Simulation summary

Crystal, Symmetry, Functional, Bulk modulus K [GPa], lab value
tantalum oxide tribromide, "P21/m, #11", r²SCAN, 12, -
Sc5GeS4, "I4/m, #87", r²SCAN, 98, -
AgMg2ScS4 (silver magnesium scandium sulfide), "P2/m, #10", r²SCAN, 82, -
TiGe7O16, "Fmmm, #69", r²SCAN, 249, -
LiPtTe2 (lithium platinum telluride), "P-3m1, #164", r²SCAN+rVV10, 47, -
CuSi2N3, "Cmc21, #36", r²SCAN, 145, -
Heusler MgNi2Sb, -, GGA-PBEsol, 127, -
Ti2AlC (titanium aluminum carbide), "P4/nmm, #129", r²SCAN, 150, "Ti2AlC (P63/mmc): bulk modulus = 139.6 GPa (polycrystal, 298 K, resonant ultrasound spectroscopy)"
TlNbO2F2, "Pc, #7", r²SCAN, 49, -
W3B2C, "Cmcm, #63", r²SCAN+D4, 329, -
wurtzite MgO, P63mc, r²SCAN, 121, "MgO (phase not stated): bulk modulus = 164.6 GPa (single crystal, 73 K, from single-crystal elastic constants)"
Mg2AsN3, Cmc21, r²SCAN, 141, -
LiSc3As2TeS, "P21/m, #11", r²SCAN, 56, -
Y2ThGe4Si8O4, "R-3m, #166", r²SCAN, 104, -
BiTiF7, P21, r²SCAN, 33, -
CaPbSnTe3 (calcium lead tin telluride), "Imm2, #44", r²SCAN+rVV10, 44, -